crystal; symmetry; system; functional; remark; result
D023 Pd3In; -; (100)-plane biaxial strain: +1%; DFT-r2SCAN; -; "c 15.46 Å; mass density 11.20 g/cm^3; mean nearest-neighbour (NN) spacing 2.790 Å; smallest first-neighbour distance of indium 2.788 Å; first-shell In bond distance (max.) 2.886 Å; strain perpendicular to the (100) plane -1.250 %"
Pd2Ga2Al; P-3m1; -; DFT-PBEsol; -; "density of states N(E) averaged over approximately EF ± 0.2 eV 0.241 states/eV per atom; Drude ħω_p (rms average over x, y and z) 5.818 eV; Drude plasma frequency for light polarized in the basal plane 6.072 eV; ħω_p,c 5.271 eV; ρ × λ (directional average) 13.77 10⁻¹⁶ Ω m²; resistivity–mean free path product in the basal plane 12.80 10⁻¹⁶ Ω m²"
GaAl2NAs2; Imm2; -; MS-PBEl; -; density of states N(E) averaged over approximately EF ± 0.4 eV 0.031 states/eV per atom
Hf2Zr3TaCu2; I4mm; -; DFT-PBEsol; -; theoretical electronic band gap 0.00 eV
Sr2Au; I4/mmm; -; DFT-PBEsol; -; ΔEf -0.49 eV per atom
SnGePb6; P3m1; -; DFT-r2SCAN; -; ΔEf 0.22 eV per atom
ilmenite-type CoMnO3; -; -; DFT-r2SCAN; without LO-TO splitting; highest optical phonon frequency at Γ 638 cm-1
Hf2ZrCN2; I4mm; -; PET-OMat-S (machine-learned potential); -; ΔEf -1.58 eV per atom
CsBeP; P-6m2; -; DFT-HSE06; -; theoretical electronic band gap 1.49 eV
MgCd2Cl6; C2/m; -; DFT (LDA); -; theoretical smallest valence-to-conduction band gap at the same k-point 3.745 eV
SnBi2Se2Te2; R3m; +0.8% biaxial strain in the (0001) plane; r2SCAN+rVV10; -; min. optical phonon freq. at Γ (imag. as negative) 29.85 cm-1
HfTiCSi; Pmn21; -; DFT-r2SCAN; -; density of states N(E) averaged over approximately EF ± 0.2 eV 0.336 states/eV per atom
SnGeS4; I-4; +1.5% biaxial strain in the (100) plane; DFT-PBEsol; -; atomic volume 26.1 Å³/atom
MgAgCl3; P-31m; (11-20)-plane biaxial strain: +1.2%; DFT-HSE06; -; theoretical smallest valence-to-conduction band gap at the same k-point 4.648 eV
YZn2Ga2; I4/mmm; P = 4.5 GPa; SevenNet-l3i5 (machine-learned potential); -; min. optical phonon freq. at Γ (imag. as negative) 53.68 cm-1
Pb2CGe; R3m; -; DFT-r2SCAN; -; atomic volume 25.1 Å³/atom